DFT results

At the HSE level, Be1 Mg3 Te5 Zn1 in P2<sub>1</sub>, no. 4 (carriers: holes) shows a m<sub>h</sub>* in the lightest direction (HSE06) of 0.67 m_0, a m<sub>h</sub>* in the heaviest direction (HSE06) of 0.94 m_0, an assured hole density-of-states effective mass (HSE06) of 0.80 m_0, a valence-band N<sub>v</sub>*K* at the HSE06 level of 1.0, an assured valence-band Fermi surface complexity factor N<sub>v</sub>*K* from HSE06 of 1.0 and a minimum same-k energy spacing between the topmost valence band and the next near the valence band maximum in HSE06 of 0.02 eV. At the HSE level, In1 Mg4 P1 Te4 in Imm2, no. 44 (carriers: holes) shows a m<sub>h</sub>* in the lightest direction (HSE06) of 0.45 m_0, a m<sub>h</sub>* in the heaviest direction (HSE06) of 1.51 m_0, an assured hole density-of-states effective mass (HSE06) of 0.76 m_0, a valence-band N<sub>v</sub>*K* at the HSE06 level of 1.0, an assured valence-band Fermi surface complexity factor N<sub>v</sub>*K* from HSE06 of 1.0 and a minimum same-k energy spacing between the topmost valence band and the next near the valence band maximum in HSE06 of 0.03 eV. According to HSE, Ag4 Br4 Ge3 H12 I8 P4 Sn1 in P1, no. 1 (carriers: holes) has a m<sub>h</sub>* in the lightest direction (HSE06) of 0.29 m_0, a m<sub>h</sub>* in the heaviest direction (HSE06) of 5.55 m_0, an assured hole density-of-states effective mass (HSE06) of 0.69 m_0, a valence-band N<sub>v</sub>*K* at the HSE06 level of 1.6, an assured valence-band Fermi surface complexity factor N<sub>v</sub>*K* from HSE06 of 1.6 and a minimum same-k energy spacing between the topmost valence band and the next near the valence band maximum in HSE06 of 0.11 eV. At the HSE level, Sr2Al4PoTe7 in C2 (carriers: holes) shows a m<sub>h</sub>* in the lightest direction (HSE06) of 0.26 m_0, a m<sub>h</sub>* in the heaviest direction (HSE06) of 1.26 m_0, an assured hole density-of-states effective mass (HSE06) of 0.67 m_0, a valence-band N<sub>v</sub>*K* at the HSE06 level of 1.4, an assured valence-band Fermi surface complexity factor N<sub>v</sub>*K* from HSE06 of 1.4 and a minimum same-k energy spacing between the topmost valence band and the next near the valence band maximum in HSE06 of 0.10 eV. According to HSE, CH<sub>3</sub>NH<sub>3</sub>TlGe<sub>2</sub>Cl<sub>5</sub>F in P1, no. 1 (carriers: holes) has a m<sub>h</sub>* in the lightest direction (HSE06) of 0.40 m_0, a m<sub>h</sub>* in the heaviest direction (HSE06) of 1.42 m_0, an assured hole density-of-states effective mass (HSE06) of 0.82 m_0, a valence-band N<sub>v</sub>*K* at the HSE06 level of 1.2, an assured valence-band Fermi surface complexity factor N<sub>v</sub>*K* from HSE06 of 1.2 and a minimum same-k energy spacing between the topmost valence band and the next near the valence band maximum in HSE06 of 0.76 eV. At the HSE level, Be1 Cd1 Te2 in Pna2<sub>1</sub>, no. 33 (carriers: holes) shows a m<sub>h</sub>* in the lightest direction (HSE06) of 0.35 m_0, a m<sub>h</sub>* in the heaviest direction (HSE06) of 1.06 m_0, an assured hole density-of-states effective mass (HSE06) of 0.47 m_0, a valence-band N<sub>v</sub>*K* at the HSE06 level of 0.9, an assured valence-band Fermi surface complexity factor N<sub>v</sub>*K* from HSE06 of 0.9 and a minimum same-k energy spacing between the topmost valence band and the next near the valence band maximum in HSE06 of 0.06 eV. According to HSE, Cu2 Ge1 S2 Se2 Sr1 in P3<sub>1</sub>21, no. 152 (carriers: holes) has a m<sub>h</sub>* in the lightest direction (HSE06) of 0.70 m_0, a m<sub>h</sub>* in the heaviest direction (HSE06) of 5.66 m_0, an assured hole density-of-states effective mass (HSE06) of 1.08 m_0, a valence-band N<sub>v</sub>*K* at the HSE06 level of 1.1, an assured valence-band Fermi surface complexity factor N<sub>v</sub>*K* from HSE06 of 1.1 and a minimum same-k energy spacing between the topmost valence band and the next near the valence band maximum in HSE06 of 0.02 eV. According to HSE, Ca3Pb4S7 in R3 (carriers: holes) has a m<sub>h</sub>* in the lightest direction (HSE06) of 0.49 m_0, a m<sub>h</sub>* in the heaviest direction (HSE06) of 0.60 m_0, an assured hole density-of-states effective mass (HSE06) of 0.78 m_0, a valence-band N<sub>v</sub>*K* at the HSE06 level of 2.3, an assured valence-band Fermi surface complexity factor N<sub>v</sub>*K* from HSE06 of 1.6 and a minimum same-k energy spacing between the topmost valence band and the next near the valence band maximum in HSE06 of 0.27 eV. According to HSE, Be2 S1 Se3 Zn2 in Pmn2<sub>1</sub>, no. 31 (carriers: holes) has a m<sub>h</sub>* in the lightest direction (HSE06) of 0.28 m_0, a m<sub>h</sub>* in the heaviest direction (HSE06) of 1.34 m_0, an assured hole density-of-states effective mass (HSE06) of 0.69 m_0, a valence-band N<sub>v</sub>*K* at the HSE06 level of 1.3, an assured valence-band Fermi surface complexity factor N<sub>v</sub>*K* from HSE06 of 1.3 and a minimum same-k energy spacing between the topmost valence band and the next near the valence band maximum in HSE06 of 0.18 eV.